First-principles data

rhombohedral SnPd2Ca (space group R-3m, no. 166), +4.5% [1-100] uniaxial strain by DFT-HSE06 => cell volume per atom 21.6 Å3/atom
cubic BiNiLa (space group F-43m, no. 216) by HISS+SOC => cell volume per atom 24.9 Å3/atom
triclinic InSb2Te (space group P-1, no. 2), -1.5% (010) biaxial strain by DFT-PBEsol => cell volume per atom 28.7 Å3/atom
tetragonal Ga2InP3 (space group I-4m2, no. 119) by DFT-r2SCAN => cell volume per atom 22.0 Å3/atom